We ran PBEsol ΔSCF on r2SCAN+rVV10 geometries on a surface Cu atom (bonded to 9 Cu, and to C of the adsorbate; 0.1 Å above the adsorbate-free surface's top heavy atom) beside intact adsorbed (1,3-cyclohexadiene)(methylcyclopentadienyl)iridium on pristine Cu(111) (coverage 0.67 per nm²) (remark: its lab check passed, but had no case like this; partly dissociated, with a bond stretched by over 18%) and found that its binding energy of the Cu 2p3/2 photoemission line (zero at the Fermi level, calibrated using one measured line) is 932.67 eV and its ΔBE(Cu 2p3/2) vs. the substrate peak is -0.14 eV.